Task: estimate the r2SCAN+rVV10 result for ZnInSbF₆ (P3).
Answer: average Bader charge of Zn 1.51 e, average Bader charge of In 0.97 e, average Bader charge of Sb 2.22 e and average Bader charge of F -0.78 e

Q: What does r2SCAN give for PdAu₈Al₆ (R3̄)?
A: The average Bader charge of Pd is -1.23 e, the average Bader charge of Au is -1.29 e and the average Bader charge of Al is 1.93 e.

Q: What does r2SCAN+U+rVV10 give for TlHg₂MnCl₈ (P1̄)?
A: The average Bader charge of Tl is 0.80 e, the average Bader charge of Hg is 0.92 e, the average Bader charge of Mn is 1.60 e and the average Bader charge of Cl is -0.53 e.

Task: estimate the r2SCAN result for aluminogermanate sodalite Li₄Al₃Ge₃O₁₂I.
Answer: average Bader charge of Li 0.91 e, average Bader charge of Al 2.57 e, average Bader charge of Ge 2.50 e, average Bader charge of O -1.50 e and average Bader charge of I -0.85 e

Q: What does r2SCAN+rVV10 give for C₆H₅CuOS (P2₁2₁2₁)?
A: The average Bader charge of Cu is 0.48 e, the average Bader charge of H is 0.18 e, the average Bader charge of C is 0.05 e, the average Bader charge of O is -1.25 e and the average Bader charge of S is -0.42 e.

Task: estimate the r2SCAN result for Ag₂SnF₈ (C2/m).
Answer: average Bader charge of Ag 1.32 e, average Bader charge of Sn 2.85 e and average Bader charge of F -0.69 e

Q: What does r2SCAN+rVV10 give for FrV₅Te₈ (C2/m)?
A: The average Bader charge of Fr is 0.77 e, the average Bader charge of V is 1.15 e and the average Bader charge of Te is -0.81 e.

Task: estimate the r2SCAN+rVV10 result for CuP₄Se₄I (Cmce).
Answer: average Bader charge of Cu 0.35 e, average Bader charge of P 0.24 e, average Bader charge of Se -0.23 e and average Bader charge of I -0.42 e